Simulation summary

compound  space group  case  functional  remark  surface energy [J/m2]  measured
Ti4VN5  Immm  (001)-oriented surface, 22.2 Å thick film  DFT (LDA)  doubtful: it includes the strain energy of another functional's geometry  3.23  -
B1 cerium monosulfide  -  (110)-oriented surface, 4.0 Å thick film  DFT-PBE  -  1.21  -
9R-zinc sulfide  R3m  (11-20)-oriented surface, 5.8 Å thick film  DFT-PBE  -  0.42  -
In2TeS  Pmn21  (100)-oriented surface, 4.3 Å thick film  PET-MAD-S 1.6 (machine-learned potential)  -  0.23  -
nickel metaphosphate (NiP2O6)  P-31m  (11-20)-oriented surface, 9.0 Å thick film  DFT-r2SCAN  not the ground state; doubtful: it includes the strain energy of another functional's geometry  1.43  -
ZrTaB2  R-3m  (10-10)-oriented surface, 5.8 Å thick film  PET-MAD-S 1.6 (machine-learned potential)  -  2.60  -
TaVC2  P4/mmm  (110)-oriented surface, 10.8 Å thick film  PW91  doubtful: it includes the strain energy of another functional's geometry  1.44  -
BeGeAs2  P3m1  (11-20)-oriented surface, 5.7 Å thick film  PET-MAD-S 1.6 (machine-learned potential)  -  0.78  -
indium bismuthide (InBi)  P4/nmm  (100)-oriented surface, 9.8 Å thick film  DFT-PBEsol  -  0.49  -
HZO (HfZrO4)  I-4m2  (100)-oriented surface, 4.0 Å thick film  PET-OMAD-S (machine-learned potential)  -  0.92  -
GaAlAsSb  R3m  (11-20)-oriented surface, 6.3 Å thick film  SevenNet-0 (machine-learned potential)  -  0.43  -
Ni2GeSi  P21/m  (010)-oriented surface, 6.7 Å thick film  DFT-PBE  doubtful: it includes the strain energy of another functional's geometry  1.63  -
TlGaPAs  P3m1  (11-20) surface, 4.1 Å film  DFT-PBE  doubtful: it includes the strain energy of another functional's geometry  0.25  -
Pb6S5Se  P2/m  (110)-oriented surface, 3.7 Å thick film  DFT-PBE  -  0.41  -
ScCd3  P63/mmc  (0001)-oriented surface, 9.6 Å thick film  DFT-r2SCAN  -  0.88  -
baddeleyite titanium dioxide  -  (100)-oriented surface, 9.4 Å thick film  rev-vdW-DF2  doubtful: it includes the strain energy of another functional's geometry  1.39  TiO2 (rutile, P42/mnm): mean surface energy = 2.2 J/m² (anhydrous surface)